Q: What does DFT (r2SCAN) give for the ($\mathrm{H_{i}}$ + $\mathrm{Au_{Si}}$) complex in diamond cubic silicon (ground-state structure at each charge state q) (remark: the spin is unsure)?
A: The donor level (+1/0) above E$_v$ is 0.08 eV, the pressure dependence of the (+1/0) level above E$_V$, d(E$_T$ − E$_V$)/dP is -1 meV/GPa and the ∂(E$_{CBM}$ − ε(+1/0))/∂P is -16 meV/GPa.

Task: estimate the optB88-vdW//rev-vdW-DF2 result for the reaction HCl* → Cl* + H* on Ni-terminated δ-Ni2Si(100) (axes b < a < c) precovered with 2.9 PF3 per nm² (slab area 1.05 × 10⁻¹⁴ cm² per cell) (remark: not checked against measurements).
Answer: energy change of the surface reaction, each species adsorbed on its own -0.99 eV

Task: estimate the HSE06 on r2SCAN geometries result for an H on metal at an O vacancy holding one H (charge -1; with two electrons trapped on metals) in amorphous InGaZnO4 (cooled at 3 K/ps) (remark: such values missed their lab check, which had only other elements; a learned potential made the glass; some sites may ionize in a larger cell; some sites include a lasting rearrangement of the glass; most sites are probably less stable than at charge +1).
Answer: mean abs(C_Q) for ²H over 29 sites 0.063 MHz, smallest absolute ²H quadrupole coupling constant C_Q among 29 sites 0.031 MHz, unsigned quadrupolar coupling C_Q of the ²H nucleus, greatest value among 29 sites 0.105 MHz, 1σ spread in the magnitude of C_Q(²H) across 29 sites 0.017 MHz, magnitude of the ²H quadrupole coupling constant C_Q (e²qQ/h), mean of 4 sites bonded to 1 Ga 0.086 MHz and average of abs(C_Q) for hydrogen-2 over the 5 sites where it is bound to 1 Ga and 1 Zn 0.077 MHz

Q: What does DFT (r2SCAN) give for an O atom (bonded to 3 Ga; 2.60 Å from the defect) at an O vacancy with one H 3.9 Å away (charge -1; as H on metal; the missing O was bonded to 2 Ga and 2 Zn; the metals nearest to the vacant site are Ga at 1.4 Å, Ga at 1.7 Å, Ga at 2.1 Å, Ga at 3.0 Å and Ga at 3.6 Å) in amorphous Ga-Zn oxide (Ga:Zn = 5:1) (remark: not checked against measurements; a learned potential made the glass; metals trap two of the electrons; without the cell's charged background, about 0.2 eV higher per unit of positive charge; with the core hole its sign may differ)?
A: The initial-state O 1s core-level shift (CLS) from the mean O binding energy in the defect-free film is -0.25 eV and the initial-state O 1s core-level binding energy shift relative to the same atom in the defect-free structure is -0.04 eV.

Task: estimate the DD-RSH-CAM result for Mn on Sb's site in BiSbTe3 (P2/m) (an ordered alloy) (remark: a further charge may be stable; this method missed its lab check).
Answer: highest stable charge q 0.00 e and minimum stable charge q$_{min}$ -1 e

Q: What does DFT (r2SCAN) give for Ge at the Σ13 (320)[001] symmetric tilt grain boundary in fcc Cu (substituting for Cu 2.7 Å from the boundary plane, one solute atom per 0.69 nm²) (remark: this method missed its lab check)?
A: The segregation energy from substitutional solution in bulk copper (negative when the solute is bound) is -0.03 eV.

Task: estimate the r2SCAN+rVV10 result for the reaction La-O + HCl → La-Cl + H-O of one molecule with one La-O bond in La$_2$Si$_2$O$_7$ in non-crystalline form (at one representative 2.51 Å La–O bond, attacked La coordinated by 7 O, leaving O by 1 Si and 2 La at 97° and 136° to that bond) (remark: this method missed its lab check on reaction energies; a learned potential made the glass; other bonds change too; the search is unsure in glasses with a metal; the molecule falls apart with no barrier; the attacked bond doesn't fully break; includes a lasting rearrangement of the glass).
Answer: ΔE$_{rxn}$ (vs. free molecule + empty glass, negative = favourable) 0.14 eV

Q: What does hybrid DFT (HSE06) give for the ($\mathrm{V_{As}}$ + $\mathrm{Sn_{Ga}}$) complex in zinc-blende gallium arsenide (F$\bar{4}$3m, No. 216) (N↑ − N↓ equivalent to 1 μB at q = +1 and 0 μB at q = 0, higher-lying local minimum at q = +1) (remark: one charge is never the lowest (negative U); such values missed their lab check)?
A: The ΔE$_{rel}$ at q = +1, initial geometry q = 0 is 0.36 eV, the Huang–Rhys factor in charge state +1, starting from the geometry of charge state 0 is 45, the ħω_eff, charge state q = +1, along the +1/0 configuration coordinate is 8 meV, the ΔE$_{rel}$ at q = 0, initial geometry q = +1 is 0.55 eV, the Huang–Rhys factor in charge state 0, starting from the geometry of charge state +1 is 38 and the ħω_eff, charge state q = 0, along the +1/0 configuration coordinate is 14 meV.

Q: What does transition-state theory with Eckart tunneling on r2SCAN-D4//ωB97X-D3(BJ) give for the homogeneous gas-phase protolytic reaction between MoCl$_2$F$_4$ and HCl producing MoCl$_3$F$_3$ and HF (remark: the same calculation in ωB97M-V missed its lab check on rates)?
A: The log10 of the bimolecular rate constant in cm³/(molecule·s) at 100 °C (high-pressure limit) is -24.6, the log10 of the bimolecular rate constant in cm³/(molecule·s) at 200 °C (high-pressure limit) is -22.3, the log10 of the bimolecular rate constant in cm³/(molecule·s) at 300 °C (high-pressure limit) is -20.7 and the log10 of the bimolecular rate constant in cm³/(molecule·s) at 400 °C (high-pressure limit) is -19.6.

Q: What does HSE06-D3(BJ) on r2SCAN+rVV10 geometries give for a bilayer of GaSe-type Ga2SSe (Se-Ga-Ga-S from the bottom) on ZrS2 in AbC CbbC stacking (sites lettered from the bottom, anions in capitals, strained to a common lattice) (remark: not checked against measurements; sensitive to the layer spacing, which this method didn't relax)?
A: The energy relative to AbC AccA stacking is 106.27 meV per unit cell.

Q: What does DFT (PBEsol) give for the band of the Si-O stretch of OH bonded to Hf and Si (one mode per cell) at the reacting site after the step O-HfBr3* + H2S → O-HfBr2(SH)* + HBr (earlier: HfBr4 binds at O-H and loses Br as HBr) on α-cristobalite SiO$_2$(101) surface with 4.9 single silanol groups per nm² (computational cell 1.6 nm² in area) (remark: such values missed their lab check in r2SCAN+rVV10; the product may have lower forms)?
A: The harmonic vibrational wavenumber ν̃ is 799 1/cm.

Q: What does TASK give for substitutional nitrogen (N_O) near the interface in an amorphous Al$_2$O$_3$-on-InGa$_3$Zn$_2$O$_8$ stack, both layers amorphous (d = 2.5 Å from interface 1 into a-InGa$_3$Zn$_2$O$_8$, first shell 2 Ga / 2 Zn) (remark: one site in one model; includes a wider rearrangement of the stack; not converged with the cell's size; an unsure charge correction; the same calculation in HSE06 missed its lab check)?
A: The effective electron correlation energy, U_eff, of the defect in charge state +4 is -1.89 eV, the effective electron correlation energy, U_eff, of the defect in charge state +3 is 0.93 eV, the effective electron correlation energy, U_eff, of the defect in charge state +2 is 0.15 eV and the effective electron correlation energy, U_eff, of the defect in charge state +1 is -0.87 eV.